Simulation summary

Calculations on Ti$_{4}$AgAl$_{5}$ (P4/mmm, No. 123) with hybrid DFT (HSE06) yield a N(E) within ~0.2 eV of E$_{F}$ of 0.481 states/eV per atom.
With AM05, we obtain for NiAu$_{4}$ (I4/m, No. 87) (remark: doubtful: it includes the strain energy of another functional's geometry) an E$_{form}$ of 0.09 eV atom⁻¹.
Calculations on Fr2ThI6 (P-3m1) with GAM yield an E$_{form}$ of -1.47 eV atom⁻¹.
With HSE12s, we obtain for a film, in (001) orientation, of Fe$_{2}$Pd$_{8}$Au (about 12 Å thick (on the ordered crystal's own axes), with Ni for the outermost Pd) a N(E) within ~0.2 eV of E$_{F}$ of 0.328 states/eV per atom, a spin polarization around the Fermi energy of -29.88 % and a largest local magnetic moment (spin contribution) of 3.978 μ_B.
With DFT (r2SCAN), we obtain for a neutral Cd vacancy in Mg2CdZn5O8 (P3m1) (64-atom cell, from the pure elements) (remark: doubtful: a reported test of magnetic order or of stability may not show what is said of it) a formation energy E$_{f}$ of 4.53 eV.
Calculations on the (100) surface of Mn5Ge (Cmmm) (5.6 Å film) with hybrid DFT (HSE06) yield a net magnetization of 3.12 μB/atom.
Calculations on substitutional Pt on the Cu site in CuIn$_{5}$ (I4/mcm, No. 140) (1 in 4) with PET-OMat-S (machine-learned potential) yield a substitutional energy of -1.36 eV.
Calculations on substitutional Ag on the Zn site (site 2 of 3) in Sr$_{2}$AuZn$_{4}$Sn$_{3}$ (C222, No. 21) (1 in 12) with DFT (PBEsol) yield a substitutional energy of -0.07 eV.
Calculations on BaSbAsP (Cm, No. 8) with SCAN (remark: doubtful: it includes the strain energy of another functional's geometry) yield a mixing enthalpy with respect to C2/m BaAs$_{2}$P and C2/m BaSb$_{2}$P of 16.43 meV atom⁻¹.
Calculations on a BaCu$_{2}$HfSe$_{4}$(0 0 1) slab (I222, No. 23) (8.5 Å film) with hybrid DFT (HSE06) yield a computed bandgap of 3.05 eV.
With DFT (r2SCAN), we obtain for S substituting for B in Ca3Pd9B2Ge (P-3m1) (1 in 4) a lattice parameter a of 5.769 angstrom, a c-axis length of 9.191 angstrom, an average distance from the dopant site to its 6 nearest neighbors of 2.416 angstrom and a lattice volume change on a per-atom basis of 3.829 %.
Calculations on a Nb$_{6}$WPd(1 0 0) slab (I4/mmm, No. 139) (9.2 Å film) with DFT (r2SCAN) yield a work function Φ of 4.34 eV.
Calculations on In substituting for Al in Ga2AlN2As (Imm2) (1 in 5) with DFT-LDA yield a N(E) within ~0.4 eV of E$_{F}$ of 0.102 states/eV per atom.
Calculations on Sn8Bi2AsP3 (Pm) with hybrid DFT (HSE06) yield a computed bandgap of 0.00 eV.
With HSE06+D3, we obtain for HfZrSe$_{6}$ (P-1, No. 2) a mixing enthalpy with respect to P21/m HfSe$_{3}$ and P21/m ZrSe$_{3}$ of 0.473 meV atom⁻¹.
With DFT (r2SCAN), we obtain for a Nb$_{4}$VC$_{5}$(1 1 0) slab (C2/m, No. 12) (8.8 Å film) a N(E) within ~0.2 eV of E$_{F}$ of 0.407 states/eV per atom.
Calculations on PoHgSe2 (C2/m) with PET-MAD-S 1.6+D3(BJ) (machine-learned potential) (remark: without LO-TO splitting) yield a top zone-centre optical mode of 217 1/cm.
Calculations on a sheet of RhGaSe3 with DFT (r2SCAN) yield a CBM depth below vacuum of 4.74 eV.
With r2SCAN+rVV10, we obtain for a Zr$_{3}$MnAl$_{3}$Si$_{2}$(10-10) slab (P-62m, No. 189) (22.7 Å film) a work function Φ of 3.69 eV.
With HSEsol, we obtain for the (001) surface of Ta (Im-3m) (11.5 Å film) a N(E) within ~0.2 eV of E$_{F}$ of 0.731 states/eV per atom.
Calculations on BaSrLaO$_{3}$ (C2/c, No. 15) with MACE-MPA-0 (machine-learned potential) yield an atomic volume of 19.4 A^3/atom.
With DFT (PBEsol), we obtain for Ag$_{4}$SiSe$_{4}$ (Cm, No. 8) a G$_{H}$ of 13.92 GPa, a Young's modulus (Voigt–Reuss–Hill average) of 38.40 GPa, a Hill-averaged Poisson ratio of 0.379, a v$_{L}$ (polycrystal) of 3.285 km s⁻¹ and a transverse sound velocity v$_{t}$ of the polycrystalline aggregate of 1.450 km s⁻¹.
With r2SCAN+SOC, we obtain for a neutral Zr vacancy (site 2 of 2) in HfZr$_{2}$TaN$_{4}$ (P3m1, No. 156) (32-atom cell) a N(E) within ~0.4 eV of E$_{F}$ of 0.320 states/eV per atom.
Calculations on a neutral Cu-on-Pd antisite (site 2 of 7) in Pd14CuBi (Amm2) (32-atom cell) with optB86b-vdW yield a N(E) within ~0.4 eV of E$_{F}$ of 1.289 states/eV per atom.
With TM, we obtain for TiAgAuGa (P4/nmm, No. 129) a net magnetization of 0.24 μB/atom.
Calculations on substitutional Ga on the Al site in Ti$_{8}$Al$_{2}$C$_{3}$N$_{3}$ (P-3m1, No. 164) (25% Ga) with DFT (PBEsol) yield a N(E) within ~0.4 eV of E$_{F}$ of 0.321 states/eV per atom.
With HSEsol, we obtain for Ag substituting for Cu in Ti2Ta2Ru3Cu (R3m) (1 in 4) a N(E) within ~0.4 eV of E$_{F}$ of 0.380 states/eV per atom.
With hybrid DFT (HSE06), we obtain for a neutral Sn vacancy in V$_{6}$SnGe (Pm-3, No. 200) (32-atom cell, from the pure elements) (remark: doubtful: it includes the strain energy of another functional's geometry) a formation energy E$_{f}$ of 4.22 eV.
Calculations on SrIn$_{2}$O$_{4}$ (P2$_{1}$/m, No. 11) with DFT (PBEsol) yield a median optical transition energy of 7.808 eV.
With r2SCAN+SOC, we obtain for TaW$_{6}$ (I4/mmm, No. 139) an E$_{form}$ of -0.06 eV atom⁻¹.
With DFT (r2SCAN), we obtain for the (010) surface of In4AlP2As3 (Cm) (8.4 Å film) a surface formation energy of 0.66 J m-2.
Calculations on a neutral N vacancy in InGaNAs (Pmm2, No. 25) (32-atom cell) with DFT (PBEsol) yield a N(E) within ~0.4 eV of E$_{F}$ of 0.176 states/eV per atom.